DFT results

LiNbO3-type magnesium titanate in #161 was studied in DFT-LDA, where its me* equals 1.73 mₑ.